{"compound": "Ni2IrRuPt4Si8", "space_group": "Cm", "method": "PBEsol", "mean distance from Ir to its 10 nearest neighbours [Å]": 2.594, "mean distance from Ru to its 10 nearest neighbours [Å]": 2.579}